DFT results

r2SCAN+rVV10 on r2SCAN geometries run on amorphous HfO₂ with 2 Cl substituted for each O at 2.5 per nm², from the bare surface, recoil ejection of HfCl from the surface, HfCl (bridging ligands included) kicked normal to and out of the surface, 3 Hf-O, 3 Hf-Cl and 1 Cl-Hf bonds to the surface, Hf lying 3.63 Å below the top atom, 1.19 nm² lateral cell, 0 K (remark: not checked against measurements; a learned potential made the glass) finished: frozen-atom removal energy (to take neutral HfCl far away with every atom frozen) = 19.80 eV